DFT results

Formula, Symmetry, Functional, Electron band mass [m_e]
triclinic NaTlP2O7, P-1, r²SCAN, 0.62
monoclinic Ga2VCl8, C2/c, r2SCAN+U+rVV10, 0.66
trigonal BaGeV2O8, P-3, r²SCAN, 3.10
orthorhombic YP3O9, C2221, r²SCAN, 0.55